Simulation summary

Calculations on Sc,Mo:HfO2, orthorhombic Pbcn, 6.25% Sc + 3.12% Mo on cation sites (fully relaxed, single Hf29Sc2MoO64 SQS) with LDA (remark: not checked against measurements) yield a relative energy with respect to the ferroelectric Pca2_1 phase of 111.6 meV per formula unit. With r²SCAN on HSE06 geometries, we obtain for N replacing P paired with O replacing P in zinc-blende indium phosphide [F-43m] (charge 0, spin 1/2, about Cs symmetry, nucleus: P with 4 In at 2.56 Å, 6.55 Å from the atom with the most spin, mean of 2 alike) a net unpaired spin inside the atomic Voronoi polyhedron of 0.013 electrons. Calculations on Si3H8* → SiH3SiH2* + SiH3* on Cl-precovered, Si-terminated NiSi2(111) (8.7 Cl/nm²) (surface cell area 1.15 nm²) with r²SCAN+rVV10//rev-vdW-DF2 (remark: not checked against measurements; the surface itself rearranges; the layer rearranges into a higher form than its reference, and a lower one may exist; an adsorbed state may be short-lived) yield a reaction energy with each species adsorbed separately of 1.43 eV. Calculations on the band of the symmetric Zn-C stretch of CH3 bonded to two Zn (one mode per cell) at the reacting site after the step AlMe2* → AlMe* + Me* (earlier: AlMe3 monomer dissociates at its bond to Me) on uncovered amorphous InGaZnO4 (cell area 1.2 nm²) with r²SCAN+rVV10 (remark: one small patch, and a learned potential made the glass; the product may have lower forms) yield an average length of the stretching bonds of 2.067 Å and a Cartesian interatomic force constant along the bond of 5.4 eV/Å². With harmonic transition-state theory on RPBE//rev-vdW-DF2, we obtain for the reaction Mo(N(CH3)2)4* + H* → Mo(N(CH3)2)3* + HN(CH3)2* on Si-terminated tetragonal MoSi2(112) (remark: the surface itself rearranges; the barrier may be far too high, as the path may not begin at the reactant's lowest pose; only an estimate, as no saddle converged; further bonds break past the saddle) a log10 of the site-normalized forward rate constant in s⁻¹ at unit coverages, 300 °C of -0.7, a log10 of the site-normalized forward rate constant in s⁻¹ at unit coverages, 400 °C of 1.5 and a log10 of the backward rate constant in site⁻¹ s⁻¹ at 300 °C and unit coverages of -20.7. Calculations on an ordered alloy with Bi on 1 of 8 As sites in GaAs (gallium arsenide) [F-43m] (electrically neutral F-43m cell of Ga8As7Bi, tensile test along [111], fully relaxed apart from the imposed strain) with r²SCAN yield an elastic strain energy per atom under a tensile strain of 1% of 0.9 meV/atom, an elastic strain energy per atom under a tensile strain of 2.5% of 5.7 meV/atom, an elastic strain energy per atom under a tensile strain of 5% of 22.2 meV/atom, an elastic strain energy per atom under a tensile strain of 7.5% of 48.0 meV/atom, an elastic strain energy per atom under a tensile strain of 10% of 81.3 meV/atom and an elastic strain energy per atom under a tensile strain of 12.5% of 119.9 meV/atom. With rev-vdW-DF2 on r²SCAN+rVV10 geometries, we obtain for the reaction Hf-O + H2 → Hf-H + H-O of one molecule with one Hf-O bond in amorphous HfAl2O5 (at one 2.09 Å bond picked for a low transition state, with the attacked Hf bonded to 6 O, and the leaving O to 2 Al and 1 Hf at angles of 99° and 111° to the bond) (remark: barely checked against measurements; a learned potential made the glass; other bonds change too; probably about 0.2 eV too low, to judge by coupled cluster on molecules; the search is unsure in glasses with a metal; includes the molecule's move from another atom, where it may react more easily; the attacked bond doesn't fully break) a transition-state energy above the molecule's lowest state beside the bond of 0.41 eV. With ωB97M-V/SMD//B3LYP-D4, we obtain for the first intermediate along the Si–N bond-breaking pathway for SiF3-NHSiH3 (SiN_x cluster model) + H3PO4 in water (3 further explicit waters, etchant at 1 mol/L, associative path; at this point: adduct) a WBI of the newly formed Si–O bond of 0.45. Calculations on an extra Be atom in organosilicate glass (SiCOH) with two methyl groups to three Si (Fermi level at mid-gap) with r²SCAN (remark: not checked against measurements; the glass is a bond-switching model; no lower charge was tried) yield a stable charge state q of 0.00 e. With r²SCAN+rVV10, we obtain for the band of the rock of CH3 bonded to Al (mixed with the bend of OH bonded to two Al; antisymmetric Al-C stretch of CH3 bonded to Al; the 3rd highest in wavenumber of 3 such; 7 modes per cell) at the reacting site after the step O-SiMe3* + Al2Me6 → O-Al2Me5* + SiMe4 (earlier: SiMe3(NMe2) binds at O-H and loses NMe2 as HNMe2) on hydroxylated α-Al2O3(0001) (15.3 bridging OH/nm²) (cell area 1.4 nm²) (remark: the product may have lower forms; less sure, as it couples to atoms that were held) a fraction of the band's vibrational character from the assigned motion of 46 %. With rev-vdW-DF2, we obtain for CH3CH2CH2 adsorbed on Al-terminated NiAl(100) (remark: this method missed its lab check) an E_f (vs. CH4(g), H2(g)) of 0.98 eV. With DD-RSH-CAM, we obtain for Rh replacing Al in Al4Sb3As [P-43m] (ordered alloy) a distance between Rh and its nearest neighbor As in the +1 charge state of 2.44 Å, a magnitude of the Rh displacement from its lattice site for defect charge +1 of 0.15 Å, a distance between Rh and its nearest neighbor As in the 0 charge state of 2.45 Å, a magnitude of the Rh displacement from its lattice site for defect charge 0 of 0.27 Å, a distance between Rh and its nearest neighbor As in the -1 charge state of 2.48 Å and a magnitude of the Rh displacement from its lattice site for defect charge -1 of 0.06 Å. Calculations on C replacing O paired with Fe replacing Ga in β-gallium oxide [C2/m] (charge +1, spin 2, on the Ga site with 6 O at a mean 2.00 Å and the O site with 3 Ga at a mean 1.87 Å, about Cs symmetry, nucleus: Ga with 3 O at 1.83 to 1.90 Å and 1 C at 1.99 Å, 3.32 Å from the atom with the most spin, mean of 2 alike) with HSE06 (remark: may be spin-contaminated) yield a ⁶⁹Ga nuclear quadrupole coupling eQV_zz/h of -29.3 MHz, a quadrupole asymmetry parameter of 0.68, a net unpaired spin inside the atomic Voronoi polyhedron of -0.007 electrons, a l = 0 projected spin population in the atom's PAW sphere of 0.002 electrons, a spin-up minus spin-down p occupation in the atom's PAW sphere of -0.001 electrons and an atomic d spin population ρd (PAW sphere) of -0.005 electrons. Calculations on an O atom (of a hydroxyl; neighbours Ga at 1.92 Å (which has 4 O), In at 2.13 Å (6 O); H at 0.976 Å; 0.98 Å from the defect) at interstitial H (charge +1; as a hydroxyl; nearest metals Ga at 2.5 Å, In at 2.6 Å, Ga at 2.7 Å, Ga at 2.8 Å and In at 3.2 Å) in amorphous In-Ga oxide (In:Ga = 1:2) (1 eV broadening, energy scale calibrated to ZnO's measured peak) with r²SCAN with half a core hole (remark: such values missed their lab check; a learned potential made the glass) yield an O K-edge absorption onset at a cross section of 0.25 Mb of 533.55 eV, a centroid energy of the O K-edge absorption spectrum between 528 and 548 eV of 540.27 eV, an energy position of peak 1 of 3 in the O K-edge X-ray absorption near-edge structure of 534.7 eV, a hν at the 2nd of 3 O K-edge absorption maxima of 539.2 eV and a photon energy at the 3rd of 3 O K-edge absorption maxima of 544.3 eV. Calculations on F-43m ZnSe containing 3.4×10²⁰ cm⁻³ of Na_Zn defects (1.56% of Zn sites) (neutral dopants on a regular lattice, r2SCAN cell of the dopant-free crystal) with r²SCAN (remark: not checked against measurements) yield a SOC-induced change in E_VBM − EF (undoped host, rigid-band approximation, same hole concentration) of 0.066 eV. With B3LYP-D4/C-PCM, we obtain for the first intermediate in the aqueous cleavage of the Si-O bond of SiF-O at a bridgehead of the cage Si(OSiH2O)3SiH (a cluster model of SiO2) by HF with H3O⁺ (3 further explicit waters, etchant at 1 mol/L, its parts already together, associative path; at this point: adduct) an internuclear distance of the scissile Si–O bond to the leaving group of 1.806 Å.